Calculated properties

WSnCu6S8 (space group P-4m2) / DFT (r2SCAN) / magnetization M: 0.00 Bohr magnetons per atom
MoNb3N5 (space group Cm) / DFT (r2SCAN) / E_form: -1.02 eV per atom
SrBa2Cs2O4(0001) (space group R3m) / band alignment in G0W0 (on r2SCAN's bands) / G₀W₀ ionisation potential (IP): 2.64 eV / EA (G0W0, most stable surface): -0.35 eV
PdK2P2 (space group Cmcm) / r2SCAN+rVV10 / calculated band-gap energy: 1.10 eV